Crystal, Case, Theory, Remark, "ε(-3/-4) − E_VBM, 4H-SiC [eV]"
near-interface V_Si at the polar faces of 4H-SiC under nitrided SiO2, "nitrided SiO2/4H-SiC interface 1 (Si face, (0001)), 3.2 Å into the 4H-SiC", HISS, one site in one model; one charge is only metastable; the same calculation in HSE06 missed its lab check, 3.72